DFT results

[DFT (r2SCAN)] TiHf2SiO8 (Cmm2, No. 35), neutral O vacancy (V_O) (site 2 of 4), 24-atom simulation cell: average nearest-neighbor outward relaxation at the defect site = 0.035 Å, maximum change in position of a host atom = 0.255 Å
[DFT (r2SCAN)] BaPdGa (P63/mmc), neutral Ba vacancy, 24-atom cell: average nearest-neighbor outward relaxation at the defect site = 0.007 Å, maximum change in position of a host atom = 0.108 Å
[DFT (r2SCAN)] Zn2Pd9Ta (P4/mmm, No. 123), neutral Zn vacancy (V_Zn), 48-atom simulation cell: average nearest-neighbor outward relaxation at the defect site = -0.001 Å, maximum change in position of a host atom = 0.033 Å
[DFT (PBEsol)] Fe3Sc (R-3m, No. 166), neutral Sc vacancy (V_Sc) (16-fold site), 36-atom simulation cell: average nearest-neighbor outward relaxation at the defect site = -0.026 Å, maximum change in position of a host atom = 0.158 Å
[DFT (r2SCAN)] Nb2Ta3TiC3 (P3m1, No. 156), neutral Ta on the Nb site (Ta_Nb) (site 1 of 2), 36-atom simulation cell: average nearest-neighbor outward relaxation at the defect site = -0.010 Å, maximum change in position of a host atom = 0.010 Å
[DFT (r2SCAN)] AlNiRu2Ti2 (P3m1, No. 156), neutral Al vacancy (V_Al), 36-atom simulation cell: average nearest-neighbor outward relaxation at the defect site = -0.013 Å, maximum change in position of a host atom = 0.044 Å
[DFT (r2SCAN)] SnZn2Se4 (P-42m, No. 111), neutral Sn vacancy (V_Sn), 28-atom simulation cell: average nearest-neighbor outward relaxation at the defect site = -0.690 Å, maximum change in position of a host atom = 0.985 Å
[DFT (r2SCAN)] MgPdGa (I4mm), neutral Mg-on-Ga antisite, 27-atom cell: average nearest-neighbor outward relaxation at the defect site = 0.013 Å, maximum change in position of a host atom = 0.111 Å
[DFT (r2SCAN)] Mg4CdZn3O8 (P3m1), neutral Zn-on-Mg antisite (site 4 of 4), 48-atom cell: average nearest-neighbor outward relaxation at the defect site = 0.010 Å, maximum change in position of a host atom = 0.018 Å
[DFT (r2SCAN)] Ga2Cd3GeO8 (Cm, No. 8), neutral Cd vacancy (V_Cd) (site 3 of 3), 28-atom simulation cell: average nearest-neighbor outward relaxation at the defect site = 0.082 Å, maximum change in position of a host atom = 0.270 Å
[DFT (r2SCAN)] Ga2Rh2Ge (P-3m1, No. 164), neutral Rh on the Ge site (Rh_Ge), 30-atom simulation cell: average nearest-neighbor outward relaxation at the defect site = 0.112 Å, maximum change in position of a host atom = 0.203 Å
[DFT (r2SCAN)] Ga2Sc2La (I4/mmm, No. 139), neutral Sc vacancy (V_Sc), 25-atom simulation cell: average nearest-neighbor outward relaxation at the defect site = -0.056 Å, maximum change in position of a host atom = 0.259 Å